Calculations on a single Ru adatom on Ag(111) with r2SCAN+rVV10 yield a shortest adatom–Ag bond length at the global-minimum site of 2.67 angstrom, a vertical distance above the outermost atom of the clean surface, at the minimum-energy site of 1.99 angstrom, a QTAIM (Bader) charge at the minimum-energy site of 0.17 e, an abs(m$_s$) of the adatom from Hirshfeld partitioning, lowest-energy adsorption site of 2.87 μB and a relative energy of the hcp site with respect to the fcc site of 0.014 eV.